{"formula": "Ta2NiGa3", "sg": "P63/mmc, No. 194", "xc": "r2SCAN meta-GGA", "CIE L*": 76, "CIE 1976 a* coordinate": -3, "yellowness (b*)": 1, "chroma in the CIE L*a*b* colour space": 3}
{"formula": "RbCr2SnO8", "sg": "C2/m", "xc": "r2SCAN+U", "unsigned quadrupole coupling constant (QCC) of Cr [MHz]": 17.3, "position of the highest-frequency peak in the chromium NQR spectrum [MHz]": 8.85, "zz component of the Sn electric-field-gradient tensor in its principal axis system [×10²¹ V/m²]": 1.40, "η of the EFG at Sn": 0.93}
{"formula": "Rh3SnB", "sg": "I4/mcm, No. 140", "xc": "r2SCAN meta-GGA", "electronic density of states at the Fermi level N(E_F) [per eV per atom]": 0.27}
{"formula": "C24H46Cl2P2Pt", "sg": "P-1, No. 2", "xc": "r2SCAN + SOC", "spin-splitting energy ΔE (VB) [meV]": 0.00, "valence-band linear Rashba/Dresselhaus spin-splitting coefficient [eV Å]": 0.00, "conduction-band spin splitting Δ_c [meV]": 0.00, "k-linear conduction-band spin-splitting coefficient [eV Å]": 0.00}